Within RPBE, the (112) surface plane of tetragonal Sn₃PtBa in I4mm is found to have a RPBE molecular adsorption energy of CO₂ of -0.15 eV.

The (010) surface plane of orthorhombic La₅Sb₄Te in Immm was studied in RPBE, where its RPBE molecular adsorption energy of CO₂ equals -0.63 eV.

The (001) surface plane of tetragonal Ga₁₆Co₃Y₄ in P4/mmm was studied in RPBE, where its RPBE molecular adsorption energy of CO₂ equals -0.79 eV.

Within RPBE, the (100) surface of HfGa in Pbcm is found to have a RPBE molecular adsorption energy of CO₂ of -1.23 eV.